First-principles data

rhombohedral Y4Zn3In (01-12) (R-3m) by r²SCAN → surface formation energy 1.21 J m⁻²